When Al<sub>2</sub>AsSb (space group P-4m2, No. 115) is calculated with DFT-LDA, the energy of formation is -0.32 eV per atom.

When BiNb<sub>2</sub>O<sub>10</sub>Ta (space group Amm2, No. 38) is calculated with r2SCAN meta-GGA, the energy of formation is -2.28 eV per atom.

We ran PET-MAD-S 1.6 (machine-learned potential) on Bi<sub>4</sub>Se<sub>3</sub>Te (space group R-3m, No. 166) and found that its energy of formation is -0.13 eV per atom.

When CaN<sub>2</sub>Zn<sub>2</sub> (space group P-3m1, No. 164) is calculated with DFT (PBE), the energy of formation is -0.65 eV per atom.

We ran MACE-MPA-0 (machine-learned potential) on Ag<sub>4</sub>Sn (space group Ccce, No. 68) and found that its energy of formation is 0.10 eV per atom.

When Ge<sub>3</sub>Ni<sub>4</sub>Si (space group R3, No. 146) is calculated with MACE-MPA-0 (machine-learned potential), the energy of formation is -0.25 eV per atom.

When Cd<sub>3</sub>Mg<sub>3</sub>S<sub>8</sub>Zn<sub>2</sub> (space group Pm, No. 6) is calculated with DFT (PBE) (remark: doubtful: it includes the strain energy of another functional's geometry), the energy of formation is -0.96 eV per atom.

When rhombohedral Al4C3 (space group R-3m) is calculated with DFT (PBEsol), the energy of formation is -0.11 eV per atom. Experiment gives it a formation enthalpy of -51.6 kcal/mol (298 K).

When Cs3NiCl5 (space group I4/mcm) is calculated with DFT (PBE), the energy of formation is -1.61 eV per atom.

When VCoSi (space group F-43m) is calculated with DFT (PBE), the energy of formation is -0.55 eV per atom.

We ran PET-OMat-S (machine-learned potential) on N<sub>2</sub>NbTa (space group Imm2, No. 44) and found that its energy of formation is -1.12 eV per atom.

We ran PBE+U on Gd2Ga2Ge5 (space group C2/m) and found that its energy of formation is -0.40 eV per atom.

When Ag2ZnSiSe4 (space group P-3m1) is calculated with DFT-LDA (remark: doubtful: it includes the strain energy of another functional's geometry), the energy of formation is -0.06 eV per atom.

We ran DFT (PBE) on AlN<sub>3</sub>Sc<sub>2</sub> (space group P-3m1, No. 164) and found that its energy of formation is -1.62 eV per atom.

When SnGeSb4Se8 (space group Cm) is calculated with DFT (PBEsol), the energy of formation is -0.22 eV per atom.

When CuGa<sub>2</sub>Sn (space group Pmm2, No. 25) is calculated with DFT (PBEsol), the energy of formation is 0.04 eV per atom.